With MACE-MPA-0 (machine-learned potential), we obtain for ordered Hf₀.₂₅Zr₀.₂₅Ti₀.₅O₂ (space group C222) a ΔH_mix relative to HfTi₃O₈ (C222) and HfZr₃O₈ (C222) of 21.20 meV/atom.